GGA-PBEsol run on Si(110) covered with hydrogen except at the reacting site, band of the bend of SiH bonded to three Si (4 modes per cell) beside the reacting site before the step BH3(g) → BH2* + H* (at two bonded surface atoms (bare Si and bare Si)), 1.3 nm² cell finished: ω_harm (intensity-weighted mean) = 588 cm-1
r2SCAN meta-GGA run on amorphous gallium-zinc oxide (2:1 Ga:Zn), O atom (bonded to 2 Ga and 1 Zn; 2.71 Å from the defect) at an O vacancy holding one H (charge -1; as H on metal; the missing O was bonded to 2 Ga and 1 Zn; nearest metals Ga at 1.8 Å, Ga at 1.9 Å, Ga at 3.1 Å, Ga at 3.1 Å and Zn at 3.3 Å) (remark: such values missed their lab check; a learned potential made the glass; metals trap two of the electrons) finished: ¹⁷O quadrupole coupling constant (C_Q) = 6.01 MHz, electric-field-gradient (EFG) asymmetry η = 0.18